Simulation summary

[PBEsol] CLu3Pb in Pm-3m: volume = 21.0 Å³/atom